Crystal  Space group  Case  Theory  Remark  Result
α-quartz silicon(IV) oxide  #154  (C_O–Zr_Si) defect complex, ground-state configuration in each charge state  HSE  depends on the cell's size; not checked against measurements  E_f(strained) − E_f(unstrained) for q = +2 at E_F = E_VBM, hydrostatic ΔV/V_0 = -1.5% 10 meV; E_f(strained) − E_f(unstrained) for q = +2 at E_F = E_VBM, hydrostatic ΔV/V_0 = +1.5% 2 meV; change in defect formation energy at -2% biaxial strain in the (001) plane for charge state +2, with the Fermi level at the VBM 110 meV; change in defect formation energy at +2% biaxial strain in the (001) plane for charge state +2, with the Fermi level at the VBM -55 meV; ΔE_form (-1% strain, uniaxial stress ∥ [100], q = +2, E_F at VBM, most stable orientation) -64 meV; ΔE_form (+1% strain, uniaxial stress ∥ [100], q = +2, E_F at VBM, most stable orientation) -103 meV
wurtzite GaN  P63mc  Fe on Ga's site next to P on N's site, in its lowest form at each charge  HSE  not checked against measurements  E_f(strained) − E_f(unstrained) for q = +1 at E_F = E_VBM, hydrostatic ΔV/V_0 = -1.5% 246 meV; E_f(strained) − E_f(unstrained) for q = +1 at E_F = E_VBM, hydrostatic ΔV/V_0 = +1.5% -241 meV; change in defect formation energy at -2% biaxial strain in the (001) plane for charge state +1, with the Fermi level at the VBM 766 meV; change in defect formation energy at +2% biaxial strain in the (001) plane for charge state +1, with the Fermi level at the VBM -594 meV; ΔE_form (-1% strain, uniaxial stress ∥ [100], q = +1, E_F at VBM, most stable orientation) 163 meV; ΔE_form (+1% strain, uniaxial stress ∥ [100], q = +1, E_F at VBM, most stable orientation) -92 meV
zinc-blende InP  F-43m  Si on In's site next to interstitial H, in its lowest form at each charge  HSE  -  ΔE_f (q = 0) at a hydrostatic volume change ΔV/V_0 = -1.5% -92 meV; ΔE_f (q = 0) at a hydrostatic volume change ΔV/V_0 = +1.5% 83 meV; formation energy shift for q = 0 under -2% in-plane biaxial strain on (001), energetically preferred orientation -112 meV; formation energy shift for q = 0 under +2% in-plane biaxial strain on (001), energetically preferred orientation 104 meV; formation enthalpy change of the defect in charge state 0 with uniaxial loading along [110] to -1% strain, preferred orientation -30 meV; formation enthalpy change of the defect in charge state 0 with uniaxial loading along [110] to +1% strain, preferred orientation 22 meV
β-gallium sesquioxide  #12  (In_Ga–Ga_i) defect complex, ground-state configuration in each charge state  HSE  not checked against measurements  E_f(strained) − E_f(unstrained) for q = +3 at E_F = E_VBM, hydrostatic ΔV/V_0 = -1.5% 326 meV; E_f(strained) − E_f(unstrained) for q = +3 at E_F = E_VBM, hydrostatic ΔV/V_0 = +1.5% -329 meV; change in defect formation energy at -2% biaxial strain in the (001) plane for charge state +3, with the Fermi level at the VBM 316 meV; change in defect formation energy at +2% biaxial strain in the (001) plane for charge state +3, with the Fermi level at the VBM -197 meV; ΔE^f (q = +3, E_F = E_v, σ ∥ [100], ε = -1%) 76 meV; ΔE^f (q = +3, E_F = E_v, σ ∥ [100], ε = +1%) -82 meV